When rhombohedral Ca₂Sr₆N₄Se (R3m, rhombohedral) is calculated with r2SCAN+D3(BJ)-ATM (remark: doubtful), the hole mass (harmonic mean over directions) is 0.864 m_e.
When monoclinic Sr₂CN₂ClBr (Cm, monoclinic) is calculated with rSCAN (remark: doubtful), the hole mass (harmonic mean over directions) is 1.915 m_e.
We ran DFT (LDA) on tetragonal MgB₂S₄ (I4/m, tetragonal) and found that its hole mass (harmonic mean over directions) is 0.597 m_e.
We ran PBEsol+D3(BJ) on BaBi2O6 (P-31m) (remark: doubtful) and found that its hole mass (harmonic mean over directions) is 2.925 m_e.
When Fr4Na4TeSe3 (I4mm) is calculated with TASK, the hole mass (harmonic mean over directions) is 1.305 m_e.
When LiZrIrGe (F-43m) is calculated with DFT-PBEsol, the hole mass (harmonic mean over directions) is 0.644 m_e, the shear modulus (Hill average) is 75.10 GPa, the Young's modulus (Hill average) is 195.2 GPa, the elastic constant C11 is 222.7 GPa and the elastic constant C12 is 131.7 GPa.
We ran DFT (r2SCAN) on monoclinic CdLiNaO₂ (C2/m, monoclinic) (remark: doubtful) and found that its hole mass (harmonic mean over directions) is 0.940 m_e.
When monoclinic ScBrI₂ (Cm, monoclinic) is calculated with DFT (LDA) (remark: doubtful), the hole mass (harmonic mean over directions) is 1.703 m_e.
When trigonal Ag₂SrSeTe (P3m1, trigonal) is calculated with DFT-PBEsol (remark: doubtful: the gap is so narrow that the bands may be inverted), the hole mass (harmonic mean over directions) is 0.138 m_e.
When tetragonal AgCuB₂S₄ (I4̄, tetragonal) is calculated with LDA (VWN), the hole mass (harmonic mean over directions) is 0.760 m_e.
When rhombohedral PdZnLa₂O₆ (R3̄, rhombohedral) is calculated with DFT (r2SCAN), the hole mass (harmonic mean over directions) is 2.381 m_e.
We ran SCAN+rVV10 on orthorhombic Fe₃Ru₃TiHf₂Si₃ (Imm2, orthorhombic) and found that its hole mass (harmonic mean over directions) is 0.306 m_e.
When monoclinic ordered Ga₂Te₀.₅S₁.₅Se (Cm, monoclinic) is calculated with DFT (r2SCAN), the hole mass (harmonic mean over directions) is 0.528 m_e and the highest zone-centre vibration of the computed cell is 371.2 cm⁻¹.
We ran rev-vdW-DF2 on tetragonal Al₂SSe₂ (I4₁md, tetragonal) and found that its hole mass (harmonic mean over directions) is 0.492 m_e, its shear modulus (Hill average) is 11.11 GPa, its Young's modulus (Hill average) is 29.47 GPa, its energy relative to the Imm2 structure is 45.55 meV/atom and its Poisson's ratio (Hill average) is 0.327.
When trigonal YLi₂NaP₂ (P3̄m1, trigonal) is calculated with DFT-PBEsol, the hole mass (harmonic mean over directions) is 0.298 m_e, the shear modulus (Hill average) is 46.79 GPa, the Young's modulus (Hill average) is 106.0 GPa, the elastic constant C11 is 138.6 GPa and the elastic constant C12 is 26.18 GPa.
When SrWS4 (I41/a) is calculated with r2SCAN+SOC, the hole mass (harmonic mean over directions) is 1.482 m_e.
When monoclinic SnPdS₃ (C2/m, monoclinic) is calculated with rVV10, the hole mass (harmonic mean over directions) is 1.709 m_e, the shear modulus (Hill average) is 12.83 GPa, the Young's modulus (Hill average) is 33.82 GPa, the highest zone-centre vibration of the computed cell is 355.8 cm⁻¹ and the Poisson's ratio (Hill average) is 0.319.
We ran r2SCAN+D3(BJ)-ATM on Hf₂Lu₂O₇ pyrochlore (remark: doubtful) and found that its hole mass (harmonic mean over directions) is 0.783 m_e.
We ran r2SCAN+D3(BJ) on trigonal Ga₄InBP₆ (P3m1, trigonal) and found that its hole mass (harmonic mean over directions) is 0.302 m_e.
We ran DFT (r2SCAN) on orthorhombic Bi₄S₃O₄ (Amm2, orthorhombic) (remark: doubtful) and found that its hole mass (harmonic mean over directions) is 0.659 m_e.
We ran mBEEF on Cs2CdO2 (I4/mmm) (remark: doubtful) and found that its hole mass (harmonic mean over directions) is 2.264 m_e.
When tetragonal SnMoS₄ (I4̄, tetragonal) is calculated with r2SCAN+rVV10 (remark: doubtful: the gap is so narrow that the bands may be inverted), the hole mass (harmonic mean over directions) is 0.293 m_e.
When tetragonal ordered CdSn₀.₅Si₀.₅P₂ (I4̄, tetragonal) is calculated with r2SCAN+SOC, the hole mass (harmonic mean over directions) is 0.309 m_e.
When trigonal HgCd₅STe₅ (P3m1, trigonal) is calculated with TM (remark: doubtful: the gap is so narrow that the bands may be inverted), the hole mass (harmonic mean over directions) is 0.149 m_e.